crystal  space group  functional  net magnetic moment μ [μB per atom]
RhSn4  #166  DFT-r2SCAN  0.00
KAsSeS  #6  rev-vdW-DF2  0.00